DFT results

formula	space group	case	theory	heat of solution of Rh [eV]	heat of solution of Rh at saturation [eV]	change of volume by one atom of Rh [Å³]
Ti2TaC2	C2/c, monoclinic	dilute limit of Rh doping	r²SCAN	1.38	2.76	-3.2
Hf3Co	Cmcm	dilute Rh solute	r²SCAN	-1.84	0.07	4.1